Task: estimate the HSE result for the (1 1 1) face of diamond-cubic Ge in No. 227 (film thickness: 16.6 Å, termination: H).
Answer: calculated minimum direct energy gap 0.839 eV

Q: What does GGA-PBEsol give for zinc-blende GaN in No. 216?
A: The calculated minimum direct energy gap is 1.702 eV.
Measurements on GaN (F-43m) find a band gap of 3.28 eV (zincblende).